Calculated properties

Formula  Symmetry  Theory  Result  experiment
Mg3B4O  R3m, no. 160  r2SCAN  density 2.77 g/cm³; formation energy ΔEcp relative to the most competing phases 92 meV per atom; cohesive energy (E_coh) 4.88 eV atom⁻¹; density of states at the Fermi level 0.17 per eV per atom  -
Be4Sc2CO2N2  I4/mmm, no. 139  r2SCAN  density 3.35 g/cm³; cohesive energy (E_coh) 5.98 eV atom⁻¹; density of states at the Fermi level 0.107 per eV per atom  -
Sc2Ir5InB2  P4/mbm, no. 127  r2SCAN  density 14.04 g/cm³; formation energy ΔEcp relative to the most competing phases -27 meV per atom; cohesive energy (E_coh) 6.66 eV atom⁻¹; density of states at the Fermi level 0.14 per eV per atom  -
NaTaW2Si6N12  P-62m  r2SCAN  density 6.09 g/cm³; formation energy ΔEcp relative to the most competing phases 10 meV per atom; cohesive energy (E_coh) 6.17 eV atom⁻¹  -
PbGeTeSe  Cm  r2SCAN+rVV10  density 7.17 g/cm³; formation energy ΔEcp relative to the most competing phases 31 meV per atom; cohesive energy (E_coh) 3.41 eV atom⁻¹  -
NaSi3As3  Cmc2_1, no. 36  r2SCAN+rVV10  density 3.34 g/cm³; formation energy ΔEcp relative to the most competing phases 11 meV per atom; cohesive energy (E_coh) 3.79 eV atom⁻¹  -
Cu13Al3  Amm2, no. 38  r2SCAN  density 7.87 g/cm³; formation energy ΔEcp relative to the most competing phases 29 meV per atom; cohesive energy (E_coh) 3.96 eV atom⁻¹; density of states at the Fermi level 0.30 per eV per atom  -
tetragonal PbTeO3  -  r2SCAN  density 7.37 g/cm³; formation energy ΔEcp relative to the most competing phases -10 meV per atom; cohesive energy (E_coh) 3.94 eV atom⁻¹  PbTeO3 (tetragonal): density 7.54 g/cm³ (calculated from X-ray cell)
BeSiS3  P4_2/mcm, no. 132  r2SCAN  density 2.38 g/cm³; formation energy ΔEcp relative to the most competing phases 47 meV per atom; cohesive energy (E_coh) 4.36 eV atom⁻¹  -
Bi4Ti3O12  Aea2, no. 41  r2SCAN+rVV10  density 8.09 g/cm³; formation energy ΔEcp relative to the most competing phases -26 meV per atom; cohesive energy (E_coh) 5.47 eV atom⁻¹  density 7.85 g/cm³ (orthorhombic)
TiTaRe2  R-3m  r2SCAN  density 16.01 g/cm³; formation energy ΔEcp relative to the most competing phases 11 meV per atom; cohesive energy (E_coh) 7.34 eV atom⁻¹; density of states at the Fermi level 0.47 per eV per atom  -
VOF  P21/m  r2SCAN+U+rVV10  density 4.76 g/cm³; formation energy ΔEcp relative to the most competing phases 20 meV per atom  VOF (rutile, P42/mnm): density 4.46 g/cm³ (directly observed density)
Li5Cu2Al2  P-3m1, no. 164  r2SCAN  density 2.80 g/cm³; formation energy ΔEcp relative to the most competing phases 39 meV per atom; cohesive energy (E_coh) 2.66 eV atom⁻¹; density of states at the Fermi level 0.34 per eV per atom  -
Sm3Os  Pnma, no. 62  r2SCAN  density 9.41 g/cm³; formation energy ΔEcp relative to the most competing phases -10 meV per atom; density of states at the Fermi level 0.74 per eV per atom  -
epsilon-Ti2N  P4_2/mnm, no. 136  PBEsol  density 5.05 g/cm³; formation energy ΔEcp relative to the most competing phases -63 meV per atom; density of states at the Fermi level 0.48 per eV per atom  density 4.913 g/cm³ (X-ray density)
InMoO2  R-3m, no. 166  r2SCAN+U  density 6.92 g/cm³; formation energy ΔEcp relative to the most competing phases 52 meV per atom; density of states at the Fermi level 0.06 per eV per atom  -
Rb2CdSnTe4  I-42m, no. 121  r2SCAN+rVV10  density 5.28 g/cm³; formation energy ΔEcp relative to the most competing phases -34 meV per atom; cohesive energy (E_coh) 2.86 eV atom⁻¹  -
YCuTe2  P3m1  r2SCAN  density 6.00 g/cm³; formation energy ΔEcp relative to the most competing phases 31 meV per atom; cohesive energy (E_coh) 4.20 eV atom⁻¹  -
Bi2O(SeO4)2  P-1  r2SCAN  density 6.20 g/cm³; formation energy ΔEcp relative to the most competing phases 38 meV per atom; cohesive energy (E_coh) 3.65 eV atom⁻¹  -
Ni5MnTi2O12  R3, no. 146  r2SCAN+U  density 5.44 g/cm³; formation energy ΔEcp relative to the most competing phases 23 meV per atom  -
ZnWN2  R3m  r2SCAN  density 10.89 g/cm³; formation energy ΔEcp relative to the most competing phases 16 meV per atom; cohesive energy (E_coh) 5.18 eV atom⁻¹; density of states at the Fermi level 0.02 per eV per atom  -
Ca2Lu3N4  C2/m, no. 12  r2SCAN  density 7.66 g/cm³; formation energy ΔEcp relative to the most competing phases 83 meV per atom; cohesive energy (E_coh) 5.60 eV atom⁻¹  -
SnTe  R3m, no. 160  r2SCAN  density 6.22 g/cm³; formation energy ΔEcp relative to the most competing phases -37 meV per atom; cohesive energy (E_coh) 3.03 eV atom⁻¹  SnTe (Fm-3m): density 6.445 g/cm³ (single crystal, 300 K), cohesive energy 568 kJ/mol (heats of formation)
HfTa2Sb  Cmcm, no. 63  r2SCAN+rVV10  density 13.95 g/cm³; formation energy ΔEcp relative to the most competing phases -3 meV per atom; cohesive energy (E_coh) 6.88 eV atom⁻¹; density of states at the Fermi level 0.46 per eV per atom  -
CaSnGe2Se4  P-4m2, no. 115  r2SCAN+rVV10  density 5.18 g/cm³; formation energy ΔEcp relative to the most competing phases 70 meV per atom; cohesive energy (E_coh) 3.82 eV atom⁻¹; density of states at the Fermi level 0.00 per eV per atom  -
SrO2  I4/mmm, no. 139  r2SCAN+rVV10  density 4.83 g/cm³; formation energy ΔEcp relative to the most competing phases -113 meV per atom; cohesive energy (E_coh) 4.71 eV atom⁻¹  density 4.78 g/cm³ (tetragonal, 298 K)
ZnSb2  P4_12_12, no. 92  r2SCAN+rVV10  density 5.58 g/cm³; formation energy ΔEcp relative to the most competing phases 10 meV per atom; cohesive energy (E_coh) 2.47 eV atom⁻¹  -
Cu2AlRhO4  P-3m1, no. 164  r2SCAN+U  density 6.16 g/cm³; formation energy ΔEcp relative to the most competing phases 31 meV per atom  -
Ag2Mg4ScAlS8  Cmmm, no. 65  r2SCAN  density 3.69 g/cm³; formation energy ΔEcp relative to the most competing phases 50 meV per atom; cohesive energy (E_coh) 4.11 eV atom⁻¹  -
CaSc2O4  Fd-3m, no. 227  r2SCAN  density 3.46 g/cm³; formation energy ΔEcp relative to the most competing phases 25 meV per atom; cohesive energy (E_coh) 6.74 eV atom⁻¹  CaSc2O4 (Pnma): density 3.89 g/cm³
NiCr2O7  P-1, no. 2  r2SCAN+U  density 2.78 g/cm³; formation energy ΔEcp relative to the most competing phases 32 meV per atom  -
BeAlAsTe  R3m, no. 160  r2SCAN  density 4.34 g/cm³; cohesive energy (E_coh) 3.66 eV atom⁻¹  -